Sc4Y3LaO12 [Pm], aluminum substituting for scandium (Al_Sc) (site 2 of 2), 1 of 8 replaced
functional: DD-r2SCANH
theoretical largest spacing between adjacent energy levels near the Fermi level: 7.057 eV
theoretical energy gap between occupied and unoccupied states: 7.057 eV

double perovskite BiNaCs2F6, neutral fluorine monovacancy (V_F), cell size N_atoms = 30
functional: PBEsol
theoretical largest spacing between adjacent energy levels near the Fermi level: 2.603 eV
theoretical energy gap between occupied and unoccupied states: 0.205 eV